wurtzite ZnO with Cd on 25% of the cation sites, (0001) film at +2% biaxial strain, one quasi-random Zn36Cd12O48 cell by PBEsol (remark: not checked against measurements; the gap is narrow, which makes responses unsure) -> clamped static relative permittivity perpendicular to the c axis 12.27, static relative permittivity εr along c at constant strain 13.06
P21/c monoclinic phase of ZrO2 with Ti dopants occupying 12.5% of cation sites, zero pressure, one Zr28Ti4O64 SQS by LDA (remark: not checked against measurements) -> mean optical dielectric constant 5.56
2H-WS2 (P63/mmc), Rh on W's site, in the growth that favours it most, with chemical potentials relative to the elements of -1.17 eV for Rh and -2.15 eV for W by r2SCAN+rVV10 with HSE06 band edges (remark: the defect may not keep this charge in a larger cell; not checked against measurements) -> ΔEf(q = +3) with the Fermi energy at the VBM 3.56 eV, ΔEf(q = +2) with the Fermi energy at the VBM 3.00 eV
Pt (Fm-3m), O migration by the interstitial mechanism by r2SCAN + harmonic transition-state theory (remark: this method missed its lab check on diffusivities; run without spin, though r2SCAN would give the crystal moments; most of the impurity would be trapped at vacancies, so a measured diffusivity would be lower) -> log10 diffusivity (m²/s, T = 100 °C) -28.2, log10 diffusivity (m²/s, T = 400 °C) -18.3, log10 diffusivity (m²/s, T = 800 °C) -13.6, activation energy for diffusion from the Arrhenius slope at 400 °C 1.65 eV, log₁₀[D₀/(m² s⁻¹)] at 400 °C -5.9
monoclinic ZrO2, space group P21/c, doped with magnesium (3.12% of cation sites) and containing 1.56% compensating oxygen vacancies, in-plane lattice fixed to the polar phase's (001) plane at 0% biaxial strain, most stable orientation of this phase, one Zr31MgO63 special quasirandom structure by LDA (remark: not checked against measurements) -> pseudocubic short-axis length 5.014 angstrom, middle pseudocubic lattice parameter 5.203 angstrom, longest cell edge in the pseudocubic setting 5.244 angstrom
the gas-phase dissociative ionization e⁻ + RuO3 → RuO2 + O⁺ + 2 e⁻ by PBE0-D3(BJ)//ωB97X-D3(BJ) (remark: not checked against measurements) -> thermodynamic threshold energy at 0 K 17.99 eV
a-InGaZnO (In:Ga:Zn = 2:2:1), O atom (bonded to 1 In, 1 Ga and 1 Zn; 2.99 Å from the defect) at interstitial H (charge -1; as a hydroxyl; nearest metals Ga at 2.3 Å, In at 2.5 Å, In at 2.7 Å, In at 2.9 Å and Zn at 3.2 Å) by HSE06 on r2SCAN geometries (remark: such values missed their lab check; a learned potential made the glass; metals trap two of the electrons, and in HSE06 such forms are almost never as stable as charge +1) -> C_Q (e²qQ/h) of ¹⁷O 4.06 MHz
bare Rh(111) surface, Si atom (in C4H13NSi2; bonded to N and 3 C) of reacted SiMe3(NHSiMe3) (split into C4H13NSi2 (on Rh) and 2 × CH3 (on Rh)), adsorbed at an areal density of 1.01/nm² by PBEsol ΔSCF on r2SCAN+rVV10 geometries (remark: its lab check passed, but had no case like this; other products may be lower; the hole is probably overscreened in this small cell) -> Si 2p3/2 core-level binding energy relative to EF (calibrated against one experimental peak) 100.82 eV
clean TiN(100), I atom (bonded to C, and to Ti of the surface) of intact adsorbed EtI, adsorbed at an areal density of 0.86/nm² by r2SCAN ΔSCF on r2SCAN+rVV10 geometries (remark: its lab check passed, but had no case like this) -> I 3d5/2 core-level binding energy relative to EF (calibrated against one experimental peak) 620.78 eV
the gas-phase dissociative ionization e⁻ + SiMe2F(NHSiMe3) → SiMeF(NHSiMe3) + CH3⁺ + 2 e⁻ by ωB97M-V//ωB97X-D3(BJ) (remark: not checked against measurements) -> thermodynamic threshold energy at 0 K 13.89 eV
low-density a-InGaZnO4 (ρ = 5.24 g/cm³), Zn atom (bonded to 4 O at 1.88 to 2.17 Å), defect-free quenched configuration #5 by HSE06 on r2SCAN geometries (remark: such values missed their lab check; a learned potential made the glass) -> zinc-67 quadrupolar coupling C_Q -32.3 MHz
imidazole adsorbed on amorphous SiO2 with 4.1 OH per nm², molecular adsorption, coverage 0.69 nm⁻² by r2SCAN+rVV10 (remark: one small patch, and a learned potential made the glass; the surface is metastable, as it has a lower form) -> Bader net charge on the adsorbed molecule or its fragments 0.09 e, E_vac(after adsorption) − E_vac(before adsorption) 0.10 eV
SiO* → O* + Si* on Ni/Si-terminated NiSi(111) by r2SCAN+rVV10//rev-vdW-DF2 (remark: the same calculation in rev-vdW-DF2 missed its lab check) -> ETS − EIS, with the adsorbed reactant as initial state 1.44 eV, transition-state energy relative to the gas-phase reactant -2.40 eV
a free-standing (001) film of 6 cation layers cut from polar orthorhombic (Pca21) HfO2, polar axis c, with 1 × (F⁻ added on the positive face and O replaced by F on the negative face) per 26 Å² cell by r2SCAN+rVV10 (remark: not checked against measurements) -> surface stress component parallel to the 5.01 Å lattice vector (positive = tensile) 1.92 N/m, diagonal component of the surface stress tensor perpendicular to the 5.01 Å lattice vector (tension taken as positive) -0.59 N/m, absolute off-diagonal component of the surface stress tensor, with one axis along the 5.01 Å cell edge 2.57 N/m
single Cu atom on bicrystalline freestanding monolayer h-BN, 21.8° tilt boundary, 5-7 ring structure with B-B bonds by r2SCAN+rVV10 (remark: not checked against measurements) -> activation energy for passing through the sheet from above, starting from the landing site 3.19 eV, out-of-plane diffusion barrier across the sheet from the bottom side, from the landing site 2.79 eV
product complex of the gas-phase reaction Si(CH3)3(N(CH3)2) + B(OH)(OSiH3)2 → Si(CH3)3(OB(OSiH3)2) + HN(CH3)2, singlet; second reactant: a molecular model of boron's hydroxyl; surface modeled: silica by PBE0-D3(BJ)//ωB97X-D3(BJ) (remark: not checked against measurements) -> ΔH_298 with respect to the isolated reactants -115.3 kJ mol⁻¹
bare CoSi2(111), ending in a Si-Co-Si trilayer, surface Co atom (bonded to 7 Si, and to Cl and Ti of the adsorbate; 0.4 Å below the adsorbate-free surface's top heavy atom) beside reacted TiCl4 (split into Cl3Ti (on Co and Si) and Cl (on Co and Si)), coverage 0.91 per nm² by r2SCAN ΔSCF on r2SCAN+rVV10 geometries (remark: its lab check passed, but had no case like this; other products may be lower) -> Co 2p3/2 CLS relative to the substrate component -0.09 eV, initial-state Co 2p3/2 chemical shift referenced to the substrate signal 0.14 eV, final-state (screening) contribution to the Co 2p3/2 binding energy shift from the substrate line -0.23 eV
a-InGaZnO (In:Ga:Zn = 4:2:3), O atom (bonded to 3 In and 1 Zn; 3.56 Å from the defect) at an O vacancy holding one H (charge -1; as H on metal; the missing O was bonded to 1 In, 1 Ga and 1 Zn; nearest metals Zn at 1.8 Å, In at 1.8 Å, In at 2.8 Å, In at 2.9 Å and Ga at 3.1 Å) by HSE06 on r2SCAN geometries (remark: such values missed their lab check; a learned potential made the glass; metals trap two of the electrons, and in HSE06 such forms are almost never as stable as charge +1) -> C_Q (e²qQ/h) of ¹⁷O -3.16 MHz
perovskite phase of BaZrO3, (001) film at +1% biaxial strain, space group Fmmm by r2SCAN+rVV10 (remark: not checked against measurements; its symmetry isn't settled) -> strain energy E_strain relative to the zero-stress cell 15.8 meV per formula unit, mean biaxial stress (negative if compressive) 3.4 GPa
isolated system of one neutral lithium atom and one neutral niobium atom, lowest-energy state found, with respect to the isolated atoms by scalar-relativistic MP2 (remark: not checked against measurements) -> pair interaction energy at an interatomic distance of 1.4 Å 5.217 eV, pair interaction energy at an interatomic distance of 1.5 Å 3.797 eV, pair interaction energy at an interatomic distance of 1.6 Å 2.656 eV, pair interaction energy at an interatomic distance of 1.8 Å 0.921 eV, pair interaction energy at an interatomic distance of 2 Å -0.002 eV
a-InGaZnO (In:Ga:Zn = 10:1:1), O atom (bonded to 4 In at 2.14 to 2.28 Å), defect-free quenched configuration #4 by HSE06 on r2SCAN geometries (remark: such values missed their lab check; a learned potential made the glass) -> C_Q (e²qQ/h) of ¹⁷O -2.43 MHz
InAl7N8 (Cm, #8), Sb_Al, atomically ordered alloy, substitution at the 2a Wyckoff site, 4 neighbouring N atoms, average site–N distance 1.91 Å by DD-RSH-CAM -> maximum stable charge state 2 e
SiH3(a) → SiH2(a) + H(a) on the Mo(111) facet by harmonic transition-state theory on RPBE//rev-vdW-DF2 -> lg(k_fwd/s⁻¹) at 200 °C 10.7, lg(k_fwd/s⁻¹) at 300 °C 11.2, lg(k_fwd/s⁻¹) at 400 °C 11.5, log10 of the reverse rate constant in s⁻¹ at 300 °C, per site at unit coverages 8.5
tetragonal (P42/nmc) ZrO2 with Ce on 12.5% of the cation sites, with the dopants filling adjacent cation planes in turn, normal to the polar phase's c axis, stress-free, Zr28Ce4O64 cell by r2SCAN (remark: the same calculation in r2SCAN+rVV10 missed its lab check) -> energy relative to the polar orthorhombic Pca2_1 phase 6.5 meV per formula unit